Calculated properties

| compound | symmetry | functional | result |
|---|---|---|---|
| PdTaF6 | C2/m | r2SCAN+rVV10 | bulk modulus 28 GPa |
| C<sub>8</sub>H<sub>20</sub>F<sub>6</sub>N<sub>4</sub>O<sub>6</sub>PRh<sub>2</sub> | P-1, No. 2 | r2SCAN+rVV10 | E<sub>form</sub> -0.87 eV per atom |
| RuMgGe<sub>2</sub> | Cmcm, No. 63 | r2SCAN | magnitude of e²qQ/h at the Ru site 96.2 MHz; position of the highest-frequency peak in the ruthenium NQR spectrum 28.6 MHz; Ge-site V<sub>zz</sub> -11.4 ×10²¹ V/m²; EFG asymmetry (Ge) 0.27; magnitude of e²qQ/h at the Ge site 54.0 MHz; position of the highest-frequency peak in the germanium NQR spectrum 8.96 MHz |
| MnFe2Rh3 | P4/mmm | r2SCAN | average Bader volume of Mn 10.8 Å3; average Bader volume of Fe 10.3 Å3; average Bader volume of Rh 17.0 Å3 |
| CeAgCsCl<sub>6</sub> | P-31c, No. 163 | HSE06 | theoretical lowest direct bandgap 2.09 eV; theoretical E<sub>g</sub> (with SOC) 1.93 eV; theoretical direct band gap with SOC 1.93 eV |
| UTlLiBr<sub>6</sub> | P-31c, No. 163 | r2SCAN+U | m<sub>n</sub>* parallel to the (001) plane 14 m0; electron m* (∥ c) 28 m0 |
| Eu2SiO3Cl2 | I4/m | r2SCAN | 2p-projected electron count per O site in the occupied bands 4.7; barycentre of the filled part of the O 2p band referenced to the valence band edge E<sub>v</sub> -6.58 eV; 3p-projected electron count per Cl site in the occupied bands 5.4; barycentre of the filled part of the Cl 3p band referenced to the valence band edge E<sub>v</sub> -5.69 eV |
| K4FeNp3O12 | Im-3m | r2SCAN | magnitude of the Fe spin magnetic moment with spin-orbit coupling 3.54 μB |
| Ga<sub>2</sub>Au<sub>2</sub>Cu<sub>3</sub> | C2/m, No. 12 | r2SCAN | ħω_p 6.77 eV; r.m.s. Fermi speed 9.86 ×10⁵ m/s; product of electrical resistivity ρ and carrier mean free path λ 11.1 ×10⁻¹⁶ Ω m²; ω<sub>p</sub>,min 6.56 eV; maximum plasma energy ħω_p 7.08 eV; resistivity–mean free path product along the best axis 10.4 ×10⁻¹⁶ Ω m² |
| ZnAgY | P6<sub>3</sub>/mmc, No. 194 | r2SCAN | optical dielectric constant (real part, 633 nm) -12; imaginary part of the dielectric function at 633 nm 9.3 |
| MgFeCrO4 | P4122 | r2SCAN+U | electron m* (∥ c) 13 m0 |
| Ga<sub>8</sub>Au<sub>2</sub>Co<sub>3</sub> | Cmmm, No. 65 | r2SCAN | NN Co–Ga separation 2.42 Å; NN Au–Ga separation 2.60 Å |
| Ca2PuTe3 | Immm | r2SCAN+rVV10 | g(E<sub>F</sub>) 0.30 per eV per atom |
| Sc2Nb | C2/m | r2SCAN | Bader partial charge averaged over Sc sites 0.98 e; Bader partial charge averaged over Nb sites -1.96 e |
| CrAuBaTe<sub>3</sub> | P2<sub>1</sub>/m, No. 11 | r2SCAN+rVV10 | 5s-projected electron count per Te site in the occupied bands 1.8; barycentre of the filled part of the Te 5s band referenced to the valence band edge E<sub>v</sub> -11.61 eV; 5p-projected electron count per Te site in the occupied bands 4.8; barycentre of the filled part of the Te 5p band referenced to the valence band edge E<sub>v</sub> -3.12 eV |
| RaBPO<sub>5</sub> | P3<sub>2</sub>21, No. 154 | r2SCAN | theoretical lowest direct bandgap 6.02 eV; theoretical E<sub>g</sub> (with SOC) 6.03 eV |
| SrCaSn | P4/nmm | r2SCAN + spin-orbit coupling | r2SCAN band gap with spin-orbit coupling 0.34 eV |
| Zn<sub>6</sub>CuSr | P4/mmm, No. 123 | r2SCAN | Sr-4d N(E<sub>F</sub>) per eV per Sr atom 0.75; Cu-3d N(E<sub>F</sub>) per eV per Cu atom 0.066; Zn-3d N(E<sub>F</sub>) per eV per Zn atom 0.007 |
| SrThB<sub>2</sub>O<sub>6</sub> | R-3, No. 148 | r2SCAN | magnitude of e²qQ/h at the Th site 2104 MHz; position of the highest-frequency peak in the thorium NQR spectrum 631 MHz; B-site V<sub>zz</sub> 2.67 ×10²¹ V/m²; EFG asymmetry (B) 0.00; magnitude of e²qQ/h at the B site 2.62 MHz; position of the highest-frequency peak in the boron NQR spectrum 1.31 MHz |
| Ir<sub>7</sub>Sc<sub>3</sub>P<sub>4</sub> | C2/m, No. 12 | r2SCAN | unscreened intraband plasma energy 2.72 eV; unscreened plasma energy (minimum over polarisation directions) 2.02 eV; position of the lowest plasmon resonance 23.10 eV; solar absorptance of an opaque sample 49 %; visible transmittance T<sub>vis</sub> at a film thickness of 10 nm 21 %; width of the energy range where the principal components of Re ε differ in sign 0.00 eV |
| AlPt<sub>2</sub>MgCa | I-4m2, No. 119 | r2SCAN | average Bader volume of Ca 13.8 Å3; average Bader volume of Mg 5.6 Å3; average Bader volume of Pt 34.6 Å3; average Bader volume of Al 8.6 Å3 |
| FeMn<sub>2</sub>Nb<sub>3</sub> | P4/mmm, No. 123 | r2SCAN | NN Nb–Mn separation 2.64 Å; NN Nb–Fe separation 2.66 Å |
| K2Cu2IrO6 | R-3m | r2SCAN | magnitude of the Cu spin magnetic moment with spin-orbit coupling 0.33 μB |
| C<sub>12</sub>H<sub>8</sub>N<sub>4</sub>O<sub>14</sub>Pr<sub>2</sub> | C2/c, No. 15 | r2SCAN+rVV10 | hole DOS effective mass 3.6 m0; effective density of states for holes at T = 300 K 1.7e+20 cm^-3; energy separation between the two highest valence bands 0.00 eV |